{"formula": "V2WSi2", "sg": "P4/mbm", "xc": "MACE-MPA-0 (machine-learned potential)", "B_0 [GPa]": 222}
{"formula": "BrI5KNa2Y", "sg": "P1", "xc": "PET-OMat-S (machine-learned potential)", "ΔH_f [eV/atom]": -1.56}
{"formula": "PSi", "sg": "P63/mmc", "xc": "r2SCAN+D3(BJ)", "electronic density of states near the Fermi level (within about 0.2 eV) [states/eV per atom]": 0.191, "avg. Fermi velocity v_F [10⁵ m/s]": 10.78, "relative total energy (R-3m phase taken as zero) [meV per atom]": 284.3}
{"formula": "Ag3As11", "sg": "Cm", "case": "-1% biaxial strain in the (001) plane", "xc": "optB88-vdW", "calculated lowest direct band-gap energy E_dir [eV]": 0.575}
{"formula": "AlCaIr2Nb", "sg": "I-4m2", "xc": "PBEsol", "B_0 [GPa]": 146}
{"formula": "AuBaSi", "sg": "Pmma", "xc": "r2SCAN", "electron-phonon coupling parameter": 0.350, "electron mean free path at 300 K [nm]": 8.324}
{"formula": "GaHg2Y3", "sg": "P4/mmm", "case": "on the lattice of Y3Au2Ga", "xc": "rev-vdW-DF2", "electronic density of states near the Fermi level (within about 0.2 eV) [states/eV per atom]": 0.959}
{"formula": "Li3P2Y", "sg": "P-3m1", "xc": "mBEEF", "hole effective mass m_h* harmonically averaged over directions [m₀]": 0.351}
{"formula": "hcp Ir", "xc": "revTPSS", "electronic density of states near the Fermi level (within about 0.4 eV) [states/eV per atom]": 1.230}
{"formula": "CGe9", "sg": "R3m", "xc": "r2SCAN", "ΔH_f [eV/atom]": 0.28}
{"formula": "Cd2Mg3S6Zn", "sg": "Cm", "xc": "HSE06", "average volume per atom [Å3/atom]": 23.1}
{"formula": "BiMg3N", "sg": "Pm-3m", "xc": "PET-OMat-S+D3(BJ) (machine-learned potential)", "lowest zone-center optical phonon frequency (negative if imaginary) [cm-1]": 148.8, "average lattice thermal conductivity at 300 K [W/m·K]": 6.066, "isotropic average of the lattice thermal conductivity tensor at 300 K in the absence of isotopic disorder [W/m·K]": 6.187}